DFT results

Task: estimate the DFT (PBE) result for PbSi4Ge5 (space group #119).
Answer: mean atomic volume 23.9 A^3/atom

Task: estimate the DFT (PBE) result for a two-dimensional crystal of Nb2CS2.
Answer: electronic DOS in a window of about ±0.4 eV centered on the Fermi energy 0.273 states/eV per atom

Q: What does DFT (r2SCAN) give for a neutral Li interstitial defect in Na7Al3O8 (space group #2) (36 atoms per supercell)?
A: The computed largest gap near E_F is 3.557 eV and the computed gap between the highest occupied and lowest unoccupied levels is 0.000 eV.

Task: estimate the DFT (LDA) result for a two-dimensional crystal of ordered Hf0.5Ti0.5Se2 (space group #12) (1-layer).
Answer: electronic DOS in a window of about ±0.2 eV centered on the Fermi energy 0.210 states/eV per atom

Q: What does DFT (r2SCAN) give for a Ga dopant on a Hg site in MgCdHgS3 (space group #156) (1-in-4 replacement)?
A: The a is 4.125 Å, the c is 9.975 Å, the average distance from the impurity site to the 4 nearest atoms is 2.313 Å and the relative change in mean atomic volume is -0.835 %.

Task: estimate the PET-MAD-S 1.6 (machine-learned potential) result for ordered PdSi0.25Ge0.75 (space group #6).
Answer: bulk elastic modulus 126 GPa

Q: What does PBE+D3(BJ) give for an As dopant on a Te site (6-fold site) in a sheet of Sb2SeTe2 (25% As doping) (remark: doubtful)?
A: The workfunction is 5.34 eV.

Task: estimate the DFT (PBE) result for the (100) surface of Fe4Ni (space group #12) (film 11.6 angstroms in thickness).
Answer: electronic DOS in a window of about ±0.2 eV centered on the Fermi energy 0.985 states/eV per atom, spin polarization P close to the Fermi level -61.89 % and maximum atom-resolved spin moment 2.849 Bohr magnetons

Task: estimate the DFT (PBE) result for ordered Zr2.5Ti0.5VC2N2 (space group #10).
Answer: mean Ti–neighbor distance (6 nearest neighbors) 2.204 Å and mean Zr–neighbor distance (6 nearest neighbors) 2.286 Å

Task: estimate the HSE06@PBE result for the (110) surface of zinc-blende AlP (space group F-43m) (5.8 Å film).
Answer: ionisation energy 6.05 eV

Q: What does DFT (PBEsol) give for a two-dimensional crystal of TiSTe (at an in-plane biaxial strain of +3%)?
A: The electronic DOS in a window of about ±0.4 eV centered on the Fermi energy is 0.385 states/eV per atom.

Task: estimate the DFT (PBEsol) result for Li2Sr2CTe (space group #31).
Answer: computed lowest direct bandgap 0.593 eV